Calculated properties

Q: What does SevenNet-l3i5 (machine-learned potential) give for Hf3Mo2N5 (space group Immm)?
A: The softest optical mode frequency at q = 0 (negative if unstable) is -59.82 cm⁻¹.

Q: What does SevenNet-l3i5 (machine-learned potential) give for LaAuCdCu (space group F-43m)?
A: The softest optical mode frequency at q = 0 (negative if unstable) is 35.93 cm⁻¹.